Computed values

r2SCAN+rVV10 gives the reaction BH3(g) → BH2* + H* (dissociative adsorption) at facing atoms of two dimer rows (bare Si and bare Si) on clean Si(001)-2×1 (2.36 nm² cell) (remark: not checked against measurements) an adsorption energy prior to reaction, negative for binding of -1.35 eV.
ωB97M-V/SMD//B3LYP-D4 gives the aqueous cleavage of the Si-N bond of Si(NH2)2F-NH2 (a cluster model of silicon nitride) by OH⁻ (3 further explicit waters, etchant at 1 mol/L, associative path) (remark: this method missed its lab check; ωB97M-V's Si-N barriers are far below those from measured etch rates) a largest free energy barrier at 25 °C measured from the reactants or any preceding minimum of 63.8 kJ/mol, a decadic logarithm of the Eyring–Polanyi rate per bond in s⁻¹ at 25 °C with etchant at 1 mol dm⁻³ of 1.6 and a dilute-limit log k at 25 °C (k = second-order Eyring rate constant per bond in M⁻¹ s⁻¹) of 1.6.